{"formula": "amorphous InGaZnO4", "case": "Zn atom (with a share of the trapped electrons; neighbours O at 1.94, 2.00 and 2.36 Å; nearest metal Ga at 2.42 Å; 1.54 Å from the defect) at an O vacancy (charge 0; the missing O was bonded to 1 Ga and 3 Zn; nearest metals Ga at 1.5 Å, Zn at 1.5 Å, Zn at 2.6 Å, Zn at 2.7 Å and Ga at 3.6 Å)", "xc": "r2SCAN", "remark": "a learned potential made the glass", "additional s electron count in the atom's sphere compared with its defect-free value": 0.08}
{"formula": "amorphous In-Ga-Zn oxide (In:Ga:Zn = 1:3:6)", "case": "Ga atom (with a share of the trapped electrons; neighbours O at 1.82, 1.85 and 2.00 Å; nearest metal Ga at 2.53 Å; 1.67 Å from the defect) at an O vacancy (charge 0; the missing O was bonded to 1 In, 2 Ga and 1 Zn; nearest metals Ga at 1.6 Å, Ga at 1.7 Å, Zn at 1.8 Å, In at 2.8 Å and Ga at 3.2 Å)", "xc": "r2SCAN", "remark": "a learned potential made the glass", "additional s electron count in the atom's sphere compared with its defect-free value": 0.05}
{"formula": "amorphous oxide with a metal composition of In:Ga:Zn = 4:2:3", "case": "In atom (with a share of the trapped electrons; neighbours O at 2.09, 2.20, 2.20 and 2.33 Å; nearest metal In at 2.75 Å; 2.15 Å from the defect) at an O vacancy holding one H (charge -1; as H on metal; the missing O was bonded to 3 In; nearest metals In at 1.7 Å, In at 2.1 Å, In at 2.3 Å, Ga at 3.0 Å and Zn at 3.1 Å)", "xc": "r2SCAN", "remark": "a learned potential made the glass; it may ionize in a larger cell; metals trap two of the electrons, and in HSE06 such forms are almost never as stable as charge +1", "additional s electron count in the atom's sphere compared with its defect-free value": 0.13}
{"formula": "amorphous oxide with a metal composition of In:Ga:Zn = 3:1:2", "case": "In atom (with a share of the trapped electrons; neighbours O at 2.13, 2.13, 2.22, 2.52 and 2.63 Å; nearest metal In at 3.15 Å; 1.77 Å from the defect) at an O vacancy (charge 0; the missing O was bonded to 3 In; nearest metals In at 1.8 Å, In at 1.8 Å, In at 2.1 Å, Ga at 3.6 Å and Zn at 3.7 Å)", "xc": "r2SCAN", "remark": "a learned potential made the glass", "additional s electron count in the atom's sphere compared with its defect-free value": 0.09}
{"formula": "a-Ga-Zn-O (cation ratio Ga:Zn = 1:1)", "case": "Ga atom (with a share of the trapped electrons; neighbours O at 1.86, 1.87 and 1.88 Å; nearest metal Ga at 2.51 Å; 1.59 Å from the defect) at an O vacancy (charge 0; the missing O was bonded to 2 Ga and 2 Zn; nearest metals Ga at 1.4 Å, Ga at 1.6 Å, Zn at 2.3 Å, Zn at 2.8 Å and Zn at 2.9 Å)", "xc": "r2SCAN", "remark": "a learned potential made the glass", "additional s electron count in the atom's sphere compared with its defect-free value": 0.07}
{"formula": "amorphous oxide with a metal composition of In:Ga:Zn = 1:1:4", "case": "Zn atom (with a share of the trapped electrons; neighbours O at 1.99, 1.99 and 2.17 Å; nearest metal Ga at 2.51 Å; 1.54 Å from the defect) at an O vacancy (charge 0; the missing O was bonded to 1 Ga and 2 Zn; nearest metals Zn at 1.5 Å, Ga at 1.6 Å, Zn at 1.8 Å, Zn at 3.4 Å and In at 3.6 Å)", "xc": "r2SCAN", "remark": "a learned potential made the glass", "additional s electron count in the atom's sphere compared with its defect-free value": 0.06}
{"formula": "amorphous oxide with a metal composition of In:Ga:Zn = 2:1:1", "case": "Ga atom (with a share of the trapped electrons; neighbours O at 1.87, 1.90 and 1.98 Å; nearest metal In at 2.75 Å; 1.54 Å from the defect) at an O vacancy (charge 0; the missing O was bonded to 1 In, 1 Ga and 1 Zn; nearest metals Ga at 1.5 Å, In at 1.7 Å, Zn at 2.0 Å, Ga at 3.1 Å and Zn at 3.5 Å)", "xc": "r2SCAN", "remark": "a learned potential made the glass", "additional s electron count in the atom's sphere compared with its defect-free value": 0.07}
{"formula": "a-In-Zn-O (cation ratio In:Zn = 2:1)", "case": "In atom (with a share of the trapped electrons; neighbours O at 2.14, 2.23, 2.23, 2.26 and 2.48 Å; nearest metal Zn at 3.07 Å; 3.73 Å from the defect) at interstitial H (charge -1; as a hydroxyl; nearest metals Zn at 2.6 Å, In at 2.7 Å, In at 2.8 Å, Zn at 2.9 Å and In at 3.1 Å)", "xc": "r2SCAN", "remark": "a learned potential made the glass; it may ionize in a larger cell; metals trap two of the electrons, and in HSE06 such forms are almost never as stable as charge +1", "additional s electron count in the atom's sphere compared with its defect-free value": 0.05}
{"formula": "amorphous In-Ga-Zn oxide (In:Ga:Zn = 1:1:2)", "case": "In atom (with a share of the trapped electrons; neighbours O at 2.20, 2.24, 2.27 and 2.33 Å; nearest metal Zn at 2.77 Å; 1.72 Å from the defect) at an O vacancy (charge 0; the missing O was bonded to 2 In and 2 Zn; nearest metals Zn at 1.7 Å, In at 1.7 Å, In at 2.3 Å, Zn at 3.0 Å and Ga at 3.5 Å)", "xc": "r2SCAN", "remark": "a learned potential made the glass; the structure isn't a minimum in HSE06", "additional s electron count in the atom's sphere compared with its defect-free value": 0.14}
{"formula": "amorphous oxide with a metal composition of In:Ga:Zn = 2:1:2", "case": "Ga atom (with a share of the trapped electrons; neighbours O at 1.84, 1.85, 1.86 and 1.89 Å; nearest metal Ga at 2.96 Å; 2.4 Å from the defect) at an O vacancy (charge 0; the missing O was bonded to 1 In, 1 Ga and 1 Zn; nearest metals Zn at 1.7 Å, In at 1.8 Å, Ga at 2.4 Å, Zn at 2.9 Å and In at 3.2 Å)", "xc": "r2SCAN", "remark": "a learned potential made the glass", "additional s electron count in the atom's sphere compared with its defect-free value": 0.05}
{"formula": "amorphous In-Ga-Zn oxide (In:Ga:Zn = 1:3:2)", "case": "Zn atom (with a share of the trapped electrons; neighbours O at 1.95, 2.08 and 2.08 Å; nearest metal Ga at 2.38 Å; 2.48 Å from the defect) at interstitial H (charge -1; as a hydroxyl; nearest metals Zn at 2.4 Å, Zn at 2.5 Å, Ga at 2.5 Å, Zn at 2.8 Å and In at 3.1 Å)", "xc": "r2SCAN", "remark": "a learned potential made the glass; metals trap two of the electrons, and in HSE06 such forms are almost never as stable as charge +1; includes a lasting rearrangement of the glass", "additional s electron count in the atom's sphere compared with its defect-free value": 0.07}
{"formula": "amorphous Ga-Zn oxide (Ga:Zn = 1:2)", "case": "Zn atom (with a share of the trapped electrons; neighbours O at 1.94 and 2.09 Å; nearest metal Zn at 2.36 Å; 2.7 Å from the defect) at interstitial H (charge -1; as a hydroxyl; nearest metals Zn at 2.4 Å, Ga at 2.4 Å, Zn at 2.4 Å, Zn at 2.7 Å and Zn at 2.7 Å)", "xc": "r2SCAN", "remark": "a learned potential made the glass; metals trap two of the electrons, and in HSE06 such forms are almost never as stable as charge +1", "additional s electron count in the atom's sphere compared with its defect-free value": 0.16}
{"formula": "a-In-Zn-O (cation ratio In:Zn = 1:1)", "case": "Zn atom (with a share of the trapped electrons; neighbours O at 1.82, 1.87 and 1.90 Å; nearest metal Zn at 2.89 Å; 3.33 Å from the defect) at an O vacancy (charge 0; the missing O was bonded to 3 In and 1 Zn; nearest metals Zn at 1.8 Å, In at 2.0 Å, In at 2.5 Å, In at 2.7 Å and Zn at 2.8 Å)", "xc": "r2SCAN", "remark": "a learned potential made the glass", "additional s electron count in the atom's sphere compared with its defect-free value": 0.05}
{"formula": "amorphous oxide with a metal composition of In:Ga:Zn = 2:1:3", "case": "In atom (with a share of the trapped electrons; neighbours O at 2.17, 2.20, 2.38 and 2.52 Å; nearest metal Zn at 2.80 Å; 1.74 Å from the defect) at an O vacancy (charge 0; the missing O was bonded to 1 In, 1 Ga and 2 Zn; nearest metals Zn at 1.7 Å, In at 1.7 Å, Ga at 2.0 Å, Zn at 2.4 Å and Zn at 3.5 Å)", "xc": "r2SCAN", "remark": "a learned potential made the glass; it may ionize in a larger cell; includes a lasting rearrangement of the glass", "additional s electron count in the atom's sphere compared with its defect-free value": 0.23}
{"formula": "amorphous In-Ga-Zn oxide (In:Ga:Zn = 3:1:1)", "case": "Ga atom (with a share of the trapped electrons; neighbours O at 1.87, 1.91 and 1.95 Å; nearest metal In at 2.63 Å; 1.64 Å from the defect) at an O vacancy holding one H (charge -1; as H on metal; the missing O was bonded to 2 In and 2 Zn; nearest metals Ga at 1.6 Å, In at 1.6 Å, Zn at 2.1 Å, Ga at 3.2 Å and Zn at 3.4 Å)", "xc": "r2SCAN", "remark": "a learned potential made the glass; it may ionize in a larger cell; metals trap two of the electrons, and in HSE06 such forms are almost never as stable as charge +1", "additional s electron count in the atom's sphere compared with its defect-free value": 0.11}
{"formula": "amorphous oxide with a metal composition of In:Ga:Zn = 1:2:1", "case": "In atom (with a share of the trapped electrons; neighbours O at 2.12, 2.17, 2.26 and 2.28 Å; nearest metal Ga at 2.64 Å; 1.74 Å from the defect) at an O vacancy (charge 0; the missing O was bonded to 1 In and 2 Ga; nearest metals Ga at 1.4 Å, In at 1.7 Å, Ga at 2.9 Å, Zn at 3.3 Å and Ga at 3.4 Å)", "xc": "r2SCAN", "remark": "a learned potential made the glass", "additional s electron count in the atom's sphere compared with its defect-free value": 0.12}
{"formula": "In₂O₃ in the amorphous state", "case": "In atom (with a share of the trapped electrons; neighbours O at 2.15, 2.23, 2.24, 2.36 and 2.36 Å; nearest metal In at 2.85 Å; 3.03 Å from the defect) at interstitial H (charge -1; as a hydroxyl; nearest metals In at 2.2 Å, In at 2.4 Å, In at 2.5 Å, In at 3.0 Å and In at 3.4 Å)", "xc": "r2SCAN", "remark": "a learned potential made the glass; it may ionize in a larger cell; metals trap two of the electrons, and in HSE06 such forms are almost never as stable as charge +1", "additional s electron count in the atom's sphere compared with its defect-free value": 0.05}
{"formula": "amorphous oxide with a metal composition of In:Ga:Zn = 4:1:1", "case": "In atom (with a share of the trapped electrons; neighbours O at 2.12, 2.17, 2.17, 2.33 and 2.47 Å; nearest metal In at 3.16 Å; 2.07 Å from the defect) at an O vacancy (charge 0; the missing O was bonded to 3 In and 1 Zn; nearest metals In at 1.7 Å, In at 2.1 Å, Zn at 2.3 Å, In at 2.4 Å and Zn at 3.3 Å)", "xc": "r2SCAN", "remark": "a learned potential made the glass; it may ionize in a larger cell", "additional s electron count in the atom's sphere compared with its defect-free value": 0.05}